r²SCAN+SOC gives Sn substituting for Ga in Ta2GaC MAX phase in P63/mmc (1 in 8) a density of states within about 0.4 eV of the Fermi level of 0.357 states/eV per atom. PBEsol predicts that lead replacing molybdenum (next to 6 Mo and 2 Ta) in TaMo₈ in I4/mmm (sublattice concentration 1/24) has a density of states within about 0.4 eV of the Fermi level of 0.614 states/eV per atom. rev-vdW-DF2 gives molybdenum replacing aluminum in L10 TiAl (sublattice concentration 1/16) a density of states within about 0.4 eV of the Fermi level of 0.864 states/eV per atom. SG4 predicts that Hf₃ZrCN₃ in Pm3̄m has a density of states within about 0.4 eV of the Fermi level of 0.279 states/eV per atom. BEEF-vdW predicts that gallium replacing silicon in Pu₃Si₂ in P4/mbm (sublattice concentration 1/12) has a density of states within about 0.4 eV of the Fermi level of 2.772 states/eV per atom, a spin polarisation near the Fermi level of 77.43 %, a net spin moment of the cell of 102 μB and a largest spin moment on one atom of 5.470 μB. r²SCAN+SOC gives a neutral vacancy on the lanthanum sublattice (next to 4 Cl and 2 In) in La₄InCl₅ in C2/m (30-atom simulation cell) a density of states within about 0.4 eV of the Fermi level of 0.435 states/eV per atom. PBEsol predicts that a neutral Ti-on-Mo antisite in Ti2MoAu in P4/mmm (32-atom cell) has a density of states within about 0.4 eV of the Fermi level of 0.918 states/eV per atom. PBEsol predicts that a neutral vacancy on the niobium sublattice (14-fold site) in Nb₄Ru₅Zn in P4/mmm (40-atom simulation cell) has a density of states within about 0.4 eV of the Fermi level of 0.809 states/eV per atom. HISS gives V10Ge7 in P-31m a density of states within about 0.4 eV of the Fermi level of 0.444 states/eV per atom. PBEsol predicts that a neutral vacancy on the gallium sublattice (14-fold site) in YPd₄Ga₈ in C2/m (26-atom simulation cell) has a density of states within about 0.4 eV of the Fermi level of 0.385 states/eV per atom. optPBE-vdW gives MoWRh6Al4 in I4/mmm a density of states within about 0.4 eV of the Fermi level of 0.435 states/eV per atom and an energy of mixing from WRh3Al2 and MoRh3Al2 in the P4/mmm structure of -1.670 meV/atom. v2-sregTM gives Co5NiAl6 in Immm (remark: doubtful: the average over energy may be far from the value at the Fermi level itself, and can even change the other way) a density of states within about 0.4 eV of the Fermi level of 0.414 states/eV per atom. LDA predicts that a neutral gallium interstitial in YGa₅Al in P4/mmm (28-atom simulation cell) has a density of states within about 0.4 eV of the Fermi level of 0.391 states/eV per atom. r²SCAN+D3(BJ) predicts that Ti₂MoCu in Fm3̄m has a density of states within about 0.4 eV of the Fermi level of 0.761 states/eV per atom. PBEsol gives gallium replacing aluminum in YMnAlS₄ in Imma (sublattice concentration 1/4) (remark: not the ground state; doubtful: the moment doesn't fit the electron count, so bands are partly filled on this k-mesh) a density of states within about 0.4 eV of the Fermi level of 0.186 states/eV per atom, a spin polarisation near the Fermi level of 58.22 %, a net spin moment of the cell of 19.32 μB and a largest spin moment on one atom of 4.224 μB. HSE06 predicts that Y₆SiS₅ in C2/m has a density of states within about 0.4 eV of the Fermi level of 0.321 states/eV per atom. HSEsol gives platinum replacing copper in Ti₂Ta₂Ru₃Cu in R3m (sublattice concentration 1/4) a density of states within about 0.4 eV of the Fermi level of 0.420 states/eV per atom. LDA gives La₂ScAg in P4mm a density of states within about 0.4 eV of the Fermi level of 1.365 states/eV per atom. HSE06 gives copper replacing zinc (site 1 of 4) in Ta₃MoZn₈ in P3m1 (sublattice concentration 1/24) a density of states within about 0.4 eV of the Fermi level of 0.287 states/eV per atom. MS1 predicts that a neutral vacancy on the yttrium sublattice (8-fold site) in Y₃RhZn₂ in P4/mmm (24-atom simulation cell) has a density of states within about 0.4 eV of the Fermi level of 0.679 states/eV per atom. HSE06 gives S substituting for N (site 1 of 4) in HfZr7N8 in P-6m2 (3.12% S) a density of states within about 0.4 eV of the Fermi level of 0.215 states/eV per atom. LDA predicts that Cd substituting for Au in BaAuCu in P-6m2 (1 in 8) (remark: doubtful) has a density of states within about 0.4 eV of the Fermi level of 0.434 states/eV per atom. r²SCAN+D4 predicts that a neutral interstitial oxygen atom in Ba₂SrAu₆ in P3̄1m (27-atom simulation cell) (remark: doubtful: the average over energy may be far from the value at the Fermi level itself, and can even change the other way) has a density of states within about 0.4 eV of the Fermi level of 0.257 states/eV per atom. TM predicts that a neutral vacancy on the selenium sublattice (next to 1 Au and 3 Ni) in AuNi₅Se₈ in F4̄3m (28-atom simulation cell) has a density of states within about 0.4 eV of the Fermi level of 0.617 states/eV per atom.